Calculated properties

Calculations on P on Mg's site in MgZnSe2 (space group P-4m2) (an ordered alloy) with HSE yield a nearest-neighbour P–Se distance, charge state -1 of 2.40 Å and an off-centre displacement of the P atom at charge -1 of 0.87 Å.